Computed values

formula  space group  system  method  remark  result  experimental value
Fe3Co3PtNi5  Pm  -2.4% uniaxial strain along [001]  DFT-PBEsol  -  net spin moment 1.35 μB/atom  -
Nb$_{3}$TiO$_{8}$  C2/m  (001) plane strained biaxially by -4.5%  DFT-PBE  -  calculated band gap 0.00 eV  -
MgCl2  Fm-3m  -  DFT (LDA)  doubtful: it includes the strain energy of another functional's geometry  E − E_1T 288.2 meV atom⁻¹  -
HfGeSi$_{4}$O$_{12}$  C2  under an applied pressure of 9 GPa  DFT-HSE06  -  calculated lowest direct bandgap 6.377 eV  -
Na2O  Pn-3m  on the lattice of Ag2O  DFT-PBEsol  -  mean NN distance 2.037 Å; ⟨d⟩ from the Na site to its 2 NNs 2.037 Å  -
RuRhCo$_{2}$  P3m1  (0001) plane strained biaxially by +0.75%  DFT-PBEsol  -  mean atomic volume 12.2 Å³/atom  -
AuIn$_{3}$Sn$_{4}$  C2/m  -  MACE-MPA-0 (machine-learned potential)  without LO-TO splitting  top zone-centre optical mode 144 cm⁻¹  -
Ga$_{3}$PAs$_{2}$  Cm  +1.2% [001] uniaxial strain  PBE+D3(BJ)  -  mean atomic volume 22.4 Å³/atom  -
orthorhombic Cu$_{2}$GeSe$_{3}$  -  (001) plane strained biaxially by -1.5%  LAK  -  near-Fermi-level density of states (DOS, window half-width ≈ 0.2 eV) 0.092 states/eV per atom  -
ordered Hf$_{1.5}$Zr$_{1.5}$Al$_{3}$C$_{5}$  P$\bar{3}$m1  -  PET-OMAD-S (machine-learned potential)  -  mean atomic volume 11.9 Å³/atom  -
GeSb$_{2}$Se$_{2}$Te$_{2}$  -  two-dimensional crystal, uniaxial strain of +1.5% parallel to the shortest primitive vector, no Poisson relaxation  rVV10  -  elastic strain energy 1.201 meV atom⁻¹; 2D uniaxial stress σ (positive in tension) 1.187 N/m  -
RuBr$_{3}$  P6$_{3}$/mcm  (0001) plane strained biaxially by +2.4%  PBE+D3(BJ)  -  near-Fermi-level density of states (DOS, window half-width ≈ 0.2 eV) 0.756 states/eV per atom; elastic strain energy 2.065 meV atom⁻¹; mean in-plane stress σ$_{∥}$ (positive = tensile) 0.639 GPa  -
parascandolaite (KMgF$_{3}$)  -  -  PBEsol+D3(BJ)  -  static dielectric constant ε$_{0}$ 6.5  static permittivity = 5.98
Ge$_{2}$Sc$_{2}$Te$_{5}$  P$\bar{3}$m1  -  rVV10  -  harmonic mean of the directional hole effective masses 0.797 m₀  -
InGaSeTe  R3m  -  PBE+D3(BJ)  -  mean atomic volume 29.6 Å³/atom  -
NiAuSn$_{8}$  C222  (001) plane strained biaxially by +2%  DFT-PBE  -  mean atomic volume 26.0 Å³/atom  -
Mg$_{2}$Cd$_{2}$Zn$_{3}$O$_{7}$  R3m  -  DFT-PBEsol  doubtful: it includes the strain energy of another functional's geometry  ΔH$_{f}$ -1.62 eV per atom  -
MgAlLuO4  I4mm  -  DFT-PBE  -  calculated lowest direct bandgap 1.634 eV  -
Sn$_{2}$Ge$_{5}$Pb  P3m1  -  DFT-r2SCAN  -  calculated band gap 0.00 eV  -
RhPtCo$_{3}$Al$_{10}$  Pm  (001) plane strained biaxially by +2.25%  DFT-PBEsol  -  longest center-to-vertex distance in the Co coordination polyhedron 2.693 Å; ε$_{⊥}$ (normal to the (001) plane) -1.434 %  -
ordered Hf$_{0.25}$Ti$_{0.75}$O$_{2}$  C2/m  (100) plane strained biaxially by +3%  GFN1-xTB (tight binding)  -  mean atomic volume 10.0 Å³/atom  -
FePd  P63/mmc  +1.8% shear strain between [1-100] and [0001]  MEAM (force field)  -  elastic strain energy 0.386 meV atom⁻¹; σ$_{shear}$ 0.504 GPa  -
Li$_{2}$Fe$_{3}$TeO$_{8}$  P6$_{3}$mc  -  MACE-MPA-0 (machine-learned potential)  -  mean atomic volume 11.2 Å³/atom  -
CsCl-type HgMn  -  -  SCAN  doubtful: it includes the strain energy of another functional's geometry  ΔH$_{f}$ 0.05 eV per atom  formation enthalpy = -1 kcal/mol